Within HSE06, Li3TaSe2Te2 (Cc) is found to have a theoretical band gap of 2.78 eV.
Ruddlesden-Popper Sr2TiO4 (I4/mmm) (biaxially strained by -0.75% in the (100) plane) was studied in r2SCAN, where its theoretical smallest valence-to-conduction band gap at the same k-point equals 2.591 eV.
Within LDA, SrPbRu2O6 (Pmma) (Pmma order with 67% unlike pairs) is found to have an electronic density of states near the Fermi level (within about 0.4 eV) of 0.727 states/eV per atom, a spin polarisation in the vicinity of the Fermi level of -10.83 % and a largest local spin magnetic moment μ_spin of 0.925 μ_B.
RbAu3Se2 (P-3m1) (-0.75% axial strain in the [0001] direction) was studied in PBE, where its theoretical band gap equals 1.76 eV.